## cubic cesium hexachloromolybdate(IV) (Cs2MoCl6) [#225]
r2SCAN+U+rVV10 results
modulus of the molybdenum nuclear quadrupole coupling e²Qq/h: 8.34 MHz
highest zero-field quadrupole resonance frequency of the Mo nuclei: 2.50 MHz
chlorine electric field gradient (V_zz): 11.4 ×10²¹ V/m²
quadrupole asymmetry parameter for chlorine: 0.36
modulus of the chlorine nuclear quadrupole coupling e²Qq/h: 22.5 MHz
highest zero-field quadrupole resonance frequency of the Cl nuclei: 11.5 MHz